rev-vdW-DF2//r2SCAN+rVV10 gives the reaction Co* + 2 Cl* + 2 HNMe2(g) → Co(NMe2)2(g) + 2 HCl(g) at the added Co atom (originally bonded to 4 Cl) on CoCl2(10-14) with one added CoCl2 unit (1.49 nm² surface cell) (remark: r2SCAN+rVV10 missed its lab check on which materials etch; its electronic state is in doubt) an overall reaction energy per atom removed of 2.92 eV.

ωB97M-V//r2SCAN+rVV10 predicts that the reaction Al* + 3 F* + 2 PEt3(g) → Al vacancy + AlF3(PEt3)2(g) at a top Al atom (originally bonded to 5 F) on 5-fold site of α-AlF3(01-12) (1.92 nm² surface cell) (remark: not checked against measurements) has an overall reaction energy per atom removed of 3.19 eV.

r2SCAN+rVV10 gives the etch reaction PdCl2(s) + 2 NMe3(g) → PdCl2(NMe3)2(g) of PdCl2(s) [Pnnm] an overall reaction energy per atom removed of -0.75 eV.

rev-vdW-DF2//r2SCAN+rVV10 gives the etch reaction ScF3(s) + 2 iPrOH(g) → ScF(OiPr)2(g) + 2 HF(g) of ScF3(s) [Pm-3m] (remark: only r2SCAN+rVV10 has a lab check's verdict) an overall reaction energy per atom removed of 4.23 eV.

ωB97M-V//r2SCAN+rVV10 predicts that the reaction Al* + 3 HCl(g) + DME(g) → Al vacancy holding 3 H + AlCl3(DME)(g) (DME = 1,2-dimethoxyethane) at a top Al atom (originally bonded to 3 O) on pristine α-Al2O3(0001) (1.37 nm² surface cell) (remark: not checked against measurements) has an overall reaction energy per atom removed of -2.73 eV.

RPBE//r2SCAN+rVV10 gives the reaction La* + 3 F* + 3 NH3(g) → La vacancy + La(NH2)3(g) + 3 HF(g) at a top La atom (originally bonded to 9 F) on (0001) LaF3 surface (1.33 nm² surface cell) (remark: r2SCAN+rVV10 missed its lab check on which materials etch) an overall reaction energy per atom removed of 7.74 eV.

ωB97M-V//r2SCAN+rVV10 gives the reaction Ga* + 3 F* + NH3(g) → Ga vacancy + GaF2(NH2)(g) + HF(g) at a top Ga atom (originally bonded to 5 F) on GaF3(01-12) at its fivefold site (2.01 nm² cell) (remark: r2SCAN+rVV10 missed its lab check on which materials etch) an overall reaction energy per atom removed of 4.76 eV.

ωB97M-V//r2SCAN+rVV10 predicts that the reaction Hf* + 4 F* + 2 SiH4(g) → HfH2F2(g) + 2 SiH3F(g) at the added Hf atom (originally bonded to 6 F) on HfF4(100) with one added HfF4 unit (1.52 nm² surface cell) (remark: r2SCAN+rVV10 missed its lab check on which materials etch) has an overall reaction energy per atom removed of 4.15 eV.

HSE06-D3(BJ)//r2SCAN+rVV10 predicts that the etch reaction MgF2(s) + 2 C2H6(g) → Mg(C2H5)2(g) + 2 HF(g) of MgF2(s) [P42/mnm] (remark: only r2SCAN+rVV10 has a lab check's verdict) has an overall reaction energy per atom removed of 8.58 eV.

ωB97M-V//r2SCAN+rVV10 gives the reaction Hf* + 4 F* + 3 CF3COOH(g) → Hf vacancy + HfF(CF3COO)3(g) + 3 HF(g) at a top Hf atom (originally bonded to 6 F; already out on the surface, 6.3 Å from its lattice site) on fluorinated (-111) facet of m-HfO2 carrying 18.3 F per square nanometre (1.31 nm² supercell with the surface rebuilt) (remark: r2SCAN+rVV10 missed its lab check on which materials etch; the surface has many rebuilt forms, and lower ones may exist; the surface is metastable, as it has a lower form) an overall reaction energy per atom removed of 2.97 eV.

r2SCAN+rVV10 gives the reaction Ti* + 4 F* + 2 HNMe2(g) → Ti vacancy + TiF2(NMe2)2(g) + 2 HF(g) at a top Ti atom (originally bonded to 4 O and 2 F) on fluorinated anatase TiO2(101) at 10.3 F/nm² (1.16 nm² surface cell) (remark: this method missed its lab check on which materials etch) an overall reaction energy per atom removed of 5.38 eV.

r2SCAN+rVV10 gives the etch reaction BaF2(s) + 2 HNMe2(g) → Ba(NMe2)2(g) + 2 HF(g) of BaF2(s) [Fm-3m] an overall reaction energy per atom removed of 7.45 eV.

rev-vdW-DF2//r2SCAN+rVV10 predicts that the reaction Zn* + 2 F* + en(g) → Zn vacancy + ZnF2(en)(g) (en = ethylenediamine) at a top Zn atom (originally bonded to 5 F) on (110) ZnF2 surface (1.65 nm² surface cell) (remark: not checked against measurements) has an overall reaction energy per atom removed of 1.64 eV.

RPBE//r2SCAN+rVV10 gives the reaction In* + 3 F* + 2 PEt3(g) → In vacancy + InF3(PEt3)2(g) at a top In atom (originally bonded to 6 F) on InF3(01-12) (1.17 nm² cell) (remark: not checked against measurements) an overall reaction energy per atom removed of 1.41 eV.

HSE06-D3(BJ)//r2SCAN+rVV10 gives the reaction Cu* + Cl* + CH3SH(g) → Cu vacancy + Cu(SCH3)(g) + HCl(g) at a top Cu atom (originally bonded to 3 Cl) on CuCl(110) (1.60 nm² cell) (remark: r2SCAN+rVV10 missed its lab check on which materials etch; the whole slab distorted, so it may not be the real surface) an overall reaction energy per atom removed of 3.34 eV.

rev-vdW-DF2//r2SCAN+rVV10 predicts that the reaction Ni* + 2 Cl* + 2 PEt3(g) → NiCl2(PEt3)2(g) at the added Ni atom (originally bonded to 4 Cl) on NiCl2(10-14) with one added NiCl2 unit (1.44 nm² surface cell) (remark: not checked against measurements; another spin state is close in energy) has an overall reaction energy per atom removed of -2.57 eV.

rev-vdW-DF2//r2SCAN+rVV10 predicts that the reaction Ni* + HCOOH(g) → Ni(HCOO)(g) + 0.5 H2(g) at the added Ni atom (originally bonded to 3 Ni) on Ni(111) with an adatom (1.30 nm² cell) (remark: not checked against measurements) has an overall reaction energy per atom removed of 2.23 eV.

HSE06-D3(BJ)//r2SCAN+rVV10 predicts that the reaction Fe* + 3 F* + 2 SiCl4(g) → Fe vacancy + FeFCl2(g) + 2 SiFCl3(g) at a top Fe atom (originally bonded to 5 F) on fivefold site of FeF3(01-12) (1.33 nm² surface cell) (remark: r2SCAN+rVV10 missed its lab check on which materials etch) has an overall reaction energy per atom removed of 2.82 eV.

rev-vdW-DF2//r2SCAN+rVV10 predicts that the reaction Hf* + 4 F* + 3 CH3OH(g) → Hf vacancy + HfF(OCH3)3(g) + 3 HF(g) at a top Hf atom (originally bonded to 6 F) on amorphous HfF4 model (1.39 nm² surface cell) (remark: r2SCAN+rVV10 missed its lab check on which materials etch; one site of one small amorphous model) has an overall reaction energy per atom removed of 3.46 eV.

rev-vdW-DF2//r2SCAN+rVV10 predicts that the reaction In* + 3 F* + 3 Hdmae(g) → In vacancy + In(dmae)3(g) + 3 HF(g) (dmae = 2-dimethylaminoethoxide) at a top In atom (originally bonded to 3 O and 3 F) on In2O3(111) (bixbyite, Ia-3, fluorinated surface, 3.4 F/nm²) (1.78 nm² surface cell) (remark: r2SCAN+rVV10 missed its lab check on which materials etch) has an overall reaction energy per atom removed of 4.81 eV.

RPBE//r2SCAN+rVV10 predicts that the reaction Pb* + 2 F* + 2 SiI4(g) → Pb vacancy + PbI2(g) + 2 SiFI3(g) at a top Pb atom (originally bonded to 7 F) on (111) face of β-PbF2 (1.35 nm² surface cell) (remark: r2SCAN+rVV10 missed its lab check on which materials etch; may include a rearrangement of the surface; the vacancy's form may be peculiar to r2SCAN+rVV10) has an overall reaction energy per atom removed of 0.67 eV.

r2SCAN+rVV10 predicts that the etch reaction LaCl3(s) + 3 HCOOH(g) → La(HCOO)3(g) + 3 HCl(g) of LaCl3(s) [P63/m] has an overall reaction energy per atom removed of 3.14 eV.